First-principles data

crystal	symmetry	case	functional	result
ordered VS1.5Se0.5	-	nanosheet, +2% biaxial strain in its plane	GGA-PBEsol	near-Fermi-level density of states (DOS, window half-width ≈ 0.2 eV) 0.510 states/eV per atom; spin polarization near E_F -34.15 %; highest spin magnetic moment among all atomic sites 0.778 μ_B; E_strain 8.242 meV per atom; avg. in-plane σ_2D (tension > 0) 2.385 N/m
HfSnSe4	#123	at 2 GPa	PW91	near-Fermi-level density of states (DOS, window half-width ≈ 0.2 eV) 0.555 states/eV per atom